Simulation summary

r²SCAN+rVV10 gives polar orthorhombic (Pca21) HfO2 ((011) film at -3% biaxial strain, uniform polarization reversal with oxygen crossing the cation planes, through Pbcm) (remark: not checked against measurements) a polarization reversal barrier of 150.5 meV per formula unit, a ½ΔP on switching, c-axis component of 65.8 μC/cm² and an out-of-plane spontaneous polarization of 47.9 μC/cm².

r²SCAN+rVV10 gives wurtzite Al0.75Sc0.25N alloyed with La at 8.33% of the cation sites ((0001) film at -2% biaxial strain, one quasi-random Al32Sc12La4N48 cell, uniform polarization reversal through the layered hexagonal structure) (remark: not checked against measurements) a polarization reversal barrier of 475.7 meV per formula unit, a ΔE(reversed − initial), same dopant site occupancy of 20.6 meV per formula unit and a ½ΔP on switching, c-axis component of 121.7 μC/cm².

LDA predicts that wurtzite GaN alloyed with La at 8.33% of the cation sites ((0001) film at 0% biaxial strain, one quasi-random Ga44La4N48 cell, uniform polarization reversal through the layered hexagonal structure) (remark: not checked against measurements) has a polarization reversal barrier of 506.9 meV per formula unit, a ΔE(reversed − initial), same dopant site occupancy of 1.2 meV per formula unit and a ½ΔP on switching, c-axis component of 128.6 μC/cm².

r²SCAN predicts that wurtzite GaN alloyed with Y at 8.33% of the cation sites ((0001) film at -3% biaxial strain, one quasi-random Ga44Y4N48 cell, uniform polarization reversal through the layered hexagonal structure) (remark: not checked against measurements) has a polarization reversal barrier of 584.9 meV per formula unit and a ΔE(reversed − initial), same dopant site occupancy of 0.3 meV per formula unit.

r²SCAN predicts that polar orthorhombic (Pca21) Hf0.5Zr0.5O2 with Y on 6.25% of the cation sites and Ta on 6.25% of the cation sites (stress-free, one quasi-random Hf14Zr14Y2Ta2O64 cell, uniform polarization reversal with the polar and spacer layers swapping roles) (remark: not checked against measurements; another path to the same state is lower) has a polarization reversal barrier of 58.2 meV per formula unit.

HSE06 on r²SCAN+rVV10 geometries predicts that wurtzite ZnO with 50% Mg on the cation sublattice, the Mg atoms filling neighboring basal planes in turn (stress-free, Zn24Mg24O48 cell, uniform polarization reversal through the layered hexagonal structure) (remark: not checked against measurements) has a polarization reversal barrier of 46.4 meV per formula unit.

r²SCAN+rVV10 predicts that tin-doped Hf0.5Zr0.5O2 in the polar Pca2_1 phase, Sn on 6.25% of cation sites (stress-free, one quasi-random Hf15Zr15Sn2O64 cell, lowest unconstrained path found for polarization reversal in 32 formula units) (remark: not checked against measurements) has a polarization reversal barrier of 56.4 meV per formula unit.

LDA predicts that wurtzite AlN alloyed with Gd at 16.7% of the cation sites ((0001) film at +2% biaxial strain, one quasi-random Al40Gd8N48 cell, lowest unconstrained path found for polarization reversal in 48 formula units) (remark: not checked against measurements) has a polarization reversal barrier of 59.2 meV per formula unit.

GGA-PBEsol gives gallium- and scandium-doped Pca2_1 Hf0.5Zr0.5O2 with the two dopants on 6.25% and 6.25% of the cation sites respectively and 3.12% of the O sites vacant for charge compensation (stress-free, one quasi-random Hf14Zr14Ga2Sc2O62 cell, lowest unconstrained path found for polarization reversal in 32 formula units) (remark: not checked against measurements; a more distorted form of the stress-free polar phase is lower) a polarization reversal barrier of 28.3 meV per formula unit.

GGA-PBEsol predicts that titanium-doped HfO2 in the polar Pca2_1 phase, Ti on 6.25% of cation sites ((001) film at -2% biaxial strain, one quasi-random Hf30Ti2O64 cell, uniform polarization reversal with oxygen crossing the cation planes, through Pbcm) (remark: not checked against measurements) has a polarization reversal barrier of 130.1 meV per formula unit, a ΔE(reversed − initial), same dopant site occupancy of 0.1 meV per formula unit and a ½ΔP on switching, c-axis component of 66.3 μC/cm².

r²SCAN+rVV10 gives wurtzite GaN alloyed with Sc at 33.3% of the cation sites ((0001) film at +1% biaxial strain, one quasi-random Ga32Sc16N48 cell, lowest unconstrained path found for polarization reversal in 48 formula units) (remark: not checked against measurements) a polarization reversal barrier of 79.9 meV per formula unit.

GGA-PBEsol gives cation-deficient wurtzite GaN with 4.17% of cation sites vacant to compensate Si on 12.5% of cation sites (stress-free, one quasi-random Ga40Si6N48 cell, lowest unconstrained path found for polarization reversal in 48 formula units) (remark: not checked against measurements) a polarization reversal barrier of 93.8 meV per formula unit.